Simulation summary

- a C vacancy near the interface of SiO2 on 4H-SiC(1-100), 1.2 Å into the 4H-SiC from interface 2, at a site bonded to 4 Si: DFT-r2SCAN (remark: one site in one model; a metastable level in HSE06; the carrier is trapped on other atoms nearby; involves a charge that breaks a bond of the interface's own; the same calculation in HSE06 missed its lab check) transition level above valence band of 4H-SiC (-1/-2) 2.21 eV